DFT results

1. Tm2MoO6 (#15): HSE06 (remark: 4f levels left out) calculated band gap 3.28 eV
2. SrGeOSe2 (P212121): r2SCAN gap slope with pressure -2.5 meV/GPa, calculated gap slope with log volume 0.06 eV, calculated least direct gap slope with log volume 0.06 eV, hydrostatic bulk modulus 24.4 GPa